| crystal | case | method | remark | log10 of the net rate per site in s⁻¹ at 150 °C, for this reaction in the absence of competing ones | log10 of the net rate per site in s⁻¹ at 250 °C, for this reaction in the absence of competing ones | log10 of the net rate per site in s⁻¹ at 350 °C, for this reaction in the absence of competing ones |
|---|---|---|---|---|---|---|
| amorphous TiO2 with 4.1 OH per nm² | reaction [C4H9S]* + TiCl4 → Cl* + [C4H9S]TiCl3 at a full inhibitor layer of butanethiol (bound by BuSH + OH* → C4H9S* + H2O; 2.7 per nm²), 1.46 nm² cell, gas at 10 Pa | transition-state theory on rev-vdW-DF2//r2SCAN+rVV10 | not checked against measurements; in the adsorbed product the ligand only bridges to the surface; no saddle was found; one patch of a glass that a learned potential made; the products lie above the transition state; with estimated vibrations | 0.6 | 3.7 | 4.0 |